Cd4SrO5 in I4/m by SOGGA (remark: doubtful: it includes the strain energy of another functional's geometry) => energy of formation -1.4 eV/atom
KIrF6 in R-3m by DFT (PBEsol) => bulk modulus 17 GPa